Calculated properties

aqueous-phase Ge–O bond breaking by the OH⁻ anion in germanium silicate modeled by the GeF3-OSi(OH)3 cluster, explicit solvation by 3 further H2O, 1 mol dm⁻³ etchant, by an associative mechanism; ωB97M-V/SMD//B3LYP-D4 (remark: this method missed its lab check); free energy of intermediate 5 (adduct) at 25 °C with respect to the separated reactants -111.8 kJ/mol; Gibbs energy ΔG of transition state 6 (germanium–oxygen bond cleavage) at 25 °C referenced to the reactants at infinite separation -109.1 kJ/mol; relative Gibbs energy of the post-reaction complex (25 °C, separated reactants as zero) -127.3 kJ/mol